{"compound": "K2SiP2", "space_group": "Ibam", "system": "at 600 K", "method": "r2SCAN+rVV10", "size of cubic forces relative to harmonic forces in per cent for classical thermal motion": 28, "four-phonon share of heat-carrying phonon scattering in per cent": 18, "coherences' conductivity κC as a percentage of total lattice thermal conductivity": 13}
{"compound": "La2Pd2O5", "space_group": "P42/m", "method": "r2SCAN", "average phonon frequency of the La atoms [1/cm]": 136, "average phonon frequency of the Pd atoms [1/cm]": 197, "average phonon frequency of the O atoms [1/cm]": 412}
{"compound": "cesium silver iodide (Cs2AgI3)", "space_group": "No. 62", "method": "r2SCAN+rVV10", "F_vib including zero-point energy at 50 K [meV per atom]": 8, "F_vib including zero-point energy at 100 K [meV per atom]": -5, "F_vib including zero-point energy at 200 K [meV per atom]": -47, "F_vib including zero-point energy at 298 K [meV per atom]": -102, "F_vib including zero-point energy at 600 K [meV per atom]": -314, "F_vib including zero-point energy at 1000 K [meV per atom]": -655}
{"compound": "CH3NH3F", "space_group": "No. 160", "method": "r2SCAN+rVV10", "C RMS displacement per axis at 0 K [Å]": 0.094, "H RMS displacement per axis at 0 K [Å]": 0.151, "N RMS displacement per axis at 0 K [Å]": 0.076, "F RMS displacement per axis at 0 K [Å]": 0.081}
{"compound": "Ag2GeS3", "space_group": "No. 36", "method": "HSE06 with spin–orbit coupling", "Seebeck tensor component Saa at 900 K without doping [μV K⁻¹]": -511, "undoped b-axis Seebeck coefficient at 900 K [μV K⁻¹]": -718, "Sc (undoped, 900 K) [μV K⁻¹]": -719}
{"compound": "strontium scandium gallium sulfide (Sr2ScGaS5)", "space_group": "No. 36", "method": "HSE06", "optical permittivity ε_opt": 5.14, "refractive index n": 2.27, "linear birefringence": 0.092, "sub-gap reflectivity R": 0.150, "electronic polarizability [Å³ per formula unit]": 28.6}
{"compound": "ordered SrTe0.5Se0.5", "space_group": "No. 166", "system": "temp. 600 K", "method": "r2SCAN+rVV10", "lattice thermal conductivity along the a axis [W/(m K)]": 3.4, "b-direction phonon thermal conductivity kph [W/(m K)]": 3.4, "κph ∥ c [W/(m K)]": 3.9}
{"compound": "BaLaCuTe3", "space_group": "P21/m", "method": "r2SCAN+rVV10", "Ba RMS displacement per axis at 298 K [Å]": 0.116, "La RMS displacement per axis at 298 K [Å]": 0.106, "Cu RMS displacement per axis at 298 K [Å]": 0.216, "Te RMS displacement per axis at 298 K [Å]": 0.126}
{"compound": "YAu2(SO4)4", "space_group": "C2/m", "system": "at 600 K", "method": "r2SCAN", "lattice thermal conductivity (kL) [W/(m K)]": 1.3, "lattice contribution to thermal conductivity in the isotopically pure limit [W/(m K)]": 1.3, "lattice thermal conductivity of a polycrystal with 100 nm grains [W/(m K)]": 1.2, "lattice contribution to the thermal diffusivity [mm²/s]": 0.52, "volumetric heat capacity at constant volume [MJ/(m³ K)]": 2.56, "heat-capacity-weighted phonon–phonon linewidth in per cent of frequency": 5.8}
{"compound": "Ba4OF6", "space_group": "P63mc", "method": "r2SCAN", "upper limit of the phonon spectrum [1/cm]": 463, "highest zone-center longitudinal optical phonon frequency [1/cm]": 463, "arithmetic mean of the phonon frequencies [1/cm]": 172, "ΘD from the first moment of the phonon DOS [K]": 331, "widest gap in the phonon density of states [1/cm]": 41, "zero-point energy correction [meV per atom]": 32.0}
{"compound": "AuAsS", "space_group": "No. 29", "system": "temp. 600 K", "method": "r2SCAN+rVV10", "lattice thermal conductivity along the a axis [W/(m K)]": 0.89, "b-direction phonon thermal conductivity kph [W/(m K)]": 9.0, "κph ∥ c [W/(m K)]": 7.4}
{"compound": "triclinic hilgardite (Ca2B5O9Cl·H2O)", "space_group": "No. 1", "measured": "refractive index = 1.636 (hilgardite, triclinic, single crystal, at 589 nm)", "method": "HSE06", "optical permittivity ε_opt": 2.67, "refractive index n": 1.64, "linear birefringence": 0.046, "sub-gap reflectivity R": 0.058, "electronic polarizability [Å³ per formula unit]": 17.6}